Simulation summary

According to r2SCAN meta-GGA, Sr6Zn5Al (space group Cmmm) has a V/N of 29.7 A^3/atom.
According to r2SCAN meta-GGA, NdRhSi3 (space group I4mm) has a G-modulus of 63.8 GPa, an elastic modulus of 164 GPa, a ν of 0.28, a mass per unit volume of 6.28 g/cm³, a bulk modulus B of 126 GPa and a universal anisotropy of 0.03.
According to r2SCAN meta-GGA, La2Rh5B4 (space group Fmmm) has a C44 of 75.5 GPa, a C55 of 95.2 GPa and a C66 of 80.4 GPa.
At the r2SCAN meta-GGA level, MgIrIn (space group Pmmm) shows an iridium 5d occupation number per atom of 8.4, an EF-referenced center of mass of the occupied Ir 5d partial DOS of -2.65 eV, an indium 5s occupation number per atom of 1.2, an EF-referenced center of mass of the occupied In 5s partial DOS of -6.37 eV, an indium 5p occupation number per atom of 2.3 and an EF-referenced center of mass of the occupied In 5p partial DOS of -3.58 eV.